Calculated properties

We ran r2SCAN on SnRu5Hf4 (space group P4/mmm) and found that its DOS within ~0.2 eV of E_F is 0.204 states/eV per atom. We ran PBEsol on Mo8WTa2 (001) (space group C2/m) (13.6 Å thick) and found that its DOS within ~0.2 eV of E_F is 0.823 states/eV per atom. We ran mBEEF on PtSeTe (space group P2_1/m) and found that its DOS within ~0.2 eV of E_F is 0.315 states/eV per atom. When AgAu3 (11-20) (space group P-6m2) (7.1 Å thick) is calculated with PBEsol (remark: doubtful), the DOS within ~0.2 eV of E_F is 0.401 states/eV per atom. We ran r2SCAN on AlZnPd4Zr2 (10-10) (space group P-3m1) (11.1 Å thick) and found that its DOS within ~0.2 eV of E_F is 0.531 states/eV per atom. We ran PBEsol on the (001) surface of Zr2BN (space group Cmcm) (8.0 Å film) and found that its DOS within ~0.2 eV of E_F is 0.570 states/eV per atom. When a film with its surfaces parallel to the (110) planes of AlInPd2 (film thickness ~9 Å) is calculated with WC, the DOS within ~0.2 eV of E_F is 0.351 states/eV per atom. We ran MS-PBEl on PdPt2Ge4 (11-20) (space group R-3m) (7.9 Å thick) and found that its DOS within ~0.2 eV of E_F is 0.396 states/eV per atom.